DFT results

compound	system	functional	remark	ground-state QTAIM charge of Ti [e]	Bader atomic charge q(Ti) in the core-hole final state, hole charge counted [e]
(001)-oriented anatase TiO$_{2}$ after surface hydroxylation (4.7 × 10¹⁴ terminal OH groups/cm²)	surface Ti atom (bonded to 6 O; 1.5 Å below the adsorbate-free surface's top heavy atom) beside intact adsorbed EtCOOH, adsorbed at a surface density of 0.78 × 10¹⁴ per cm²	r²SCAN on r²SCAN+rVV10 geometries	the real surface's full reconstruction is left out	2.29	2.10